the intermediate in the aqueous oxidation of the Si-Ge bond of SiH3-GeH3 (a cluster model of SiGe) by H2O2 with F⁻, 3 further explicit waters, etchant at 1 mol/L, its parts already together, multistep oxidation; at this point: adduct
functional: B3LYP-D4/C-PCM
Si-Ge distance (bond to the leaving group): 2.526 Å
Si-O distance (new bond): 1.913 Å
angle between the new bond and the bond to the leaving group: 175 degrees

the second transition state in the aqueous oxidation of the Si-Ge bond of Si(OH)3-GeH3 (a cluster model of SiGe) by H2O2 with HF, 3 further explicit waters, etchant at 1 mol/L, its parts already together, multistep oxidation; at this point: Ge-O forms, Si-Ge breaks, O-O breaks and 3 H transfers
functional: B3LYP-D4/C-PCM
Si-Ge distance (bond to the leaving group): 2.548 Å
magnitude of the imaginary frequency: 405 cm-1

second intermediate in the aqueous cleavage of the Si-Ge bond of SiH-Ge at a corner of a ten-atom cage cut from silicon and capped with H, as on a (111) face, with Si elsewhere (a cluster model of SiGe) by water, 3 further explicit waters, in pure water, associative path; at this point: with the bond broken and a new group on the center
functional: B3LYP-D4/C-PCM
Si-Ge distance (bond to the leaving group): 4.135 Å
Si-O distance (new bond): 1.685 Å
angle between the new bond and the bond to the leaving group: 47 degrees